Formula; Case; Theory; Remark; Result
freestanding Hf0.5Zr0.5O2 membrane with (110) faces and 8 cation layers, derived from the polar oIII polymorph (Pca2_1); polar axis c, Hf and Zr in alternate planes, with 3 × (O replaced by NH) on each face per 37 Å² cell; r²SCAN+rVV10; not checked against measurements; "effective coordination number (ECoN) of cation layer 1, counted from the surface (average of the two surfaces) 5.3; effective coordination number (ECoN) of cation layer 2, counted from the surface (average of the two surfaces) 6.0; effective coordination number (ECoN) of cation layer 3, counted from the surface (average of the two surfaces) 6.8; effective coordination number (ECoN) of cation layer 4, counted from the surface (average of the two surfaces) 6.6"
freestanding HfO2 membrane with (001) faces and 6 cation layers, derived from the polar oIII polymorph (Pca2_1); polar axis c, with 1 × (F⁻ added on the positive face and H⁺ added on the negative face) per 26 Å² cell; r²SCAN+rVV10; not checked against measurements; "ECoN in cation layer 1 (numbered from the positive face of the polarization) 5.5; ECoN in cation layer 2 (numbered from the positive face of the polarization) 6.9; ECoN in cation layer 3 (numbered from the positive face of the polarization) 6.8; ECoN in cation layer 4 (numbered from the positive face of the polarization) 6.8; ECoN in cation layer 5 (numbered from the positive face of the polarization) 6.7; ECoN in cation layer 6 (numbered from the positive face of the polarization) 5.8"
freestanding ZrO2 membrane with (101) faces and 8 cation layers, derived from the polar oIII polymorph (Pca2_1); polar axis c, bare; r²SCAN+rVV10; "not checked against measurements; it may have no barrier to the lower form; only metastable"; "ECoN in cation layer 1 (numbered from the positive face of the polarization) 4.6; ECoN in cation layer 2 (numbered from the positive face of the polarization) 6.1; ECoN in cation layer 3 (numbered from the positive face of the polarization) 6.4; ECoN in cation layer 4 (numbered from the positive face of the polarization) 6.5; ECoN in cation layer 5 (numbered from the positive face of the polarization) 6.5; ECoN in cation layer 6 (numbered from the positive face of the polarization) 6.5"